A neutral Fe vacancy (site 1 of 2) in 6H-BaFeO3 (space group P63/mmc) (30-atom cell) was studied in r2SCAN, where its mean outward shift of the defect site's first shell of neighbours equals 0.149 Å and its largest shift of a host atom equals 0.165 Å. A neutral Ti vacancy (site 1 of 2) in Ti2Mo2SSe7 (space group P3m1) (36-atom cell) was studied in r2SCAN+D3(BJ), where its mean outward shift of the defect site's first shell of neighbours equals 0.455 Å and its largest shift of a host atom equals 1.151 Å. Within r2SCAN, a neutral Si-on-Ga antisite in CdGa2SiO6 (space group No. 164) (simulation box of 40 atoms) is found to have a mean outward shift of the defect site's first shell of neighbours of -0.190 Å and a largest shift of a host atom of 0.243 Å. Within r2SCAN, a neutral vacant Ca site in BaCaTa2O6 (space group No. 123) (simulation box of 40 atoms) is found to have a mean outward shift of the defect site's first shell of neighbours of 0.092 Å and a largest shift of a host atom of 0.128 Å. A neutral vacant Mg site (site 2 of 2) in Mg2CdO3 (space group No. 9) (simulation box of 36 atoms) was studied in r2SCAN, where its mean outward shift of the defect site's first shell of neighbours equals 0.326 Å and its largest shift of a host atom equals 0.392 Å. Within r2SCAN, a neutral vacant N site (site 6 of 8) in Sc5In2GaN8 (space group No. 8) (simulation box of 32 atoms) is found to have a mean outward shift of the defect site's first shell of neighbours of 0.042 Å and a largest shift of a host atom of 0.233 Å. Within r2SCAN, a neutral vacant Ga site in NbZn2Ga (space group No. 123) (simulation box of 32 atoms) is found to have a mean outward shift of the defect site's first shell of neighbours of -0.048 Å and a largest shift of a host atom of 0.100 Å. A neutral vacant Ni site in Fe6NiGaN2 (space group No. 225) (simulation box of 40 atoms) was studied in r2SCAN, where its mean outward shift of the defect site's first shell of neighbours equals 0.084 Å and its largest shift of a host atom equals 0.084 Å. A neutral vacant Pt site in Mg2PtGaO6 (space group No. 146) (simulation box of 40 atoms) was studied in r2SCAN, where its mean outward shift of the defect site's first shell of neighbours equals 0.287 Å and its largest shift of a host atom equals 0.356 Å. Within HSE06, a neutral vacant O site (site 2 of 4) in ordered Ta0.5Nb0.5O2 (space group No. 80) (simulation box of 24 atoms) is found to have a mean outward shift of the defect site's first shell of neighbours of -0.048 Å and a largest shift of a host atom of 0.450 Å. Within PBEsol, a neutral Co-on-Fe antisite (6-fold site) in FeCo2 (space group No. 160) (simulation box of 24 atoms) is found to have a mean outward shift of the defect site's first shell of neighbours of 0.000 Å and a largest shift of a host atom of 0.016 Å. A neutral vacant Pt site (next to 6 Se) in TiPt2SSe5 (space group No. 156) (simulation box of 36 atoms) was studied in r2SCAN+D3(BJ), where its mean outward shift of the defect site's first shell of neighbours equals -0.149 Å and its largest shift of a host atom equals 0.705 Å. A neutral vacant Co site in Ti3WCo2 (space group No. 123) (simulation box of 24 atoms) was studied in r2SCAN, where its mean outward shift of the defect site's first shell of neighbours equals -0.023 Å and its largest shift of a host atom equals 0.069 Å. Within r2SCAN, a neutral F vacancy (site 1 of 3) in ScMnF5 (space group C2/c) (28-atom cell) is found to have a mean outward shift of the defect site's first shell of neighbours of -0.071 Å and a largest shift of a host atom of 0.234 Å. Within r2SCAN, a neutral Al-on-Ni antisite (next to 8 Al, 5 Ni and 1 Ru) in Ru2CoNi3Al6 (space group No. 99) (simulation box of 48 atoms) is found to have a mean outward shift of the defect site's first shell of neighbours of 0.047 Å and a largest shift of a host atom of 0.113 Å. Within r2SCAN, a neutral vacant Zn site (site 3 of 3) in ordered Mg0.5Zn0.5Se (space group No. 156) (simulation box of 36 atoms) is found to have a mean outward shift of the defect site's first shell of neighbours of 0.043 Å and a largest shift of a host atom of 0.232 Å.